Simulation summary

tetragonal Mo7Zr (space group P4/mmm, No. 123) was studied in r2SCAN meta-GGA, where its intrinsic coherence length ξ0 from r²SCAN equals 5312 nm, its London magnetic penetration depth of the defect-free crystal from r2SCAN equals 34 nm, its λep⟨(ħω)²⟩ with the r²SCAN functional equals 200 meV² and its ω_log (r2SCAN) equals 22.1 meV.
rhombohedral PdCa4O6 (space group R-3c, No. 167) was studied in the Bethe-Salpeter equation for an X-ray absorption spectrum (on r2SCAN's bands), where its σ_abs at the first O K-edge XAS peak (BSE) equals 2.11 Mb.
Within HSE06 hybrid DFT, monoclinic Sr5Ba2B4S13 (space group C2/c, No. 15) is found to have a ΔHf of -1.61 eV/atom.
Within Boltzmann equation in r2SCAN, tetragonal Cd2SeS (space group I-42d, No. 122) (temperature: 300) is found to have a Tr(κL)/3 (r2SCAN, T = 300 K) of 7.93 W/m·K, a smallest eigenvalue of the κL tensor at 300 K (r2SCAN-BTE) of 7.84 W/m·K, a max/min LTC anisotropy at 300 K (DFT-r2SCAN + BTE) of 1.03, an average relative linewidth ⟨Γ/ω⟩ at 300 K from the r2SCAN phonon Boltzmann equation of 2.21 % and a fraction of the phonon thermal conductivity carried by interband tunneling at 300 K (r2SCAN BTE) of 1.68 %.
rhombohedral Sn3Te4 (space group R-3m, No. 166) was studied in Eliashberg theory (on r2SCAN's linear response, with PBEsol's spin-orbit correction), where its ξ_clean (r²SCAN, incl. spin-orbit coupling correction, if any) equals 94 nm, its product λ⟨ω²⟩ of EPC constant and mean square phonon frequency in r2SCAN, with any SOC correction equals 60 meV² and its logarithmic average phonon frequency ω_log equals 6.5 meV.
Rb3SbSe4 (space group Pnma) was studied in Boltzmann equation in r2SCAN+rVV10, where its fraction of the phonon thermal conductivity carried by interband tunneling at 300 K (r2SCAN BTE) equals 40.21 %, its max/min LTC anisotropy at 300 K (DFT-r2SCAN + BTE) equals 1.28, its smallest eigenvalue of the κL tensor at 300 K (r2SCAN-BTE) equals 0.29 W/m·K, its average relative linewidth ⟨Γ/ω⟩ at 300 K from the r2SCAN phonon Boltzmann equation equals 5.39 % and its mean phonon thermal conductivity κph at 300 K calculated using r2SCAN with van der Waals corrections equals 0.342 W/m·K.
Within r2SCAN meta-GGA, monoclinic Ca2K2Si2O7 (space group C2/m, No. 12) is found to have a ΔHf of -2.97 eV/atom.
orthorhombic NbICl3 (space group Immm, No. 71) was studied in AMSET (on r2SCAN's bands), where its electron mobility (μe) in the PD equals 2.1 cm2/V·s and its photodiode hole mobility μh equals 0.3 cm2/V·s.